| Crystal | Symmetry | Theory | net magnetic moment μ [μB/atom] |
|---|---|---|---|
| SnCr6Mg | I4/mmm | DFT (r2SCAN) | 0.05 |
| MnMo6Ti | R-3m | DFT (r2SCAN) | 0.21 |
| WSbO5 | Cc | r2SCAN+rVV10 | 0.00 |
| BeMnF6 | Imm2 | DFT (r2SCAN) | 0.00 |